KTaSe3 (P21) was studied in r2SCAN meta-GGA, where its ρ_calc equals 5.32 g/cm³, its signed distance to the hull of all other phases (positive above) equals -18 meV/atom and its cohesive energy E_c equals 4.39 eV/atom.